Calculated properties

NaBeP (space group P4/nmm), (100) surface, 11.2 Å film
functional: WC
electron affinity: 2.3 eV

SnSSe (space group P2/m), sheet, 2 layers
functional: DFT (r2SCAN)
electron affinity: 5.2 eV

SrMg2H6(10-11) (space group No. 162), t_film = 10.0 Å
functional: LAK
electron affinity: 2.0 eV

ZrTiSnS6 (space group No. 146), 2D sheet, 1L nanosheet
functional: r2SCAN+D3(BJ)
remark: doubtful
electron affinity: 5.9 eV